Computed values

[DD-PBE0 on HSE06 geometries] diamond cubic Si (Fd-3m), interstitial Sc, charge +1, spin 1, about C3v symmetry, nucleus: Sc with 10 Si at 2.50 to 2.82 Å, part of the defect and with the most spin (remark: transition-metal guests' couplings missed their lab check; the ground state is unsure; the orbital term is left out, and may be large): isotropic ⁴⁵Sc hyperfine coupling a = -12.2 MHz, axial ⁴⁵Sc hyperfine coupling b (A∥ = a + 2b) = -3.63 MHz
[PBEsol on HSE06 geometries] baddeleyite-type hafnium(IV) oxide, Sc substitutional on Hf, charge 0, spin 1/2, about C1 symmetry, nucleus: Sc with 7 O at 2.05 to 2.33 Å, part of the defect, 2.19 Å from the atom with the most spin (remark: transition-metal guests' couplings missed their lab check; a lower, rearranged state exists): isotropic ⁴⁵Sc hyperfine coupling a = -8.13 MHz, axial ⁴⁵Sc hyperfine coupling b (A∥ = a + 2b) = -0.23 MHz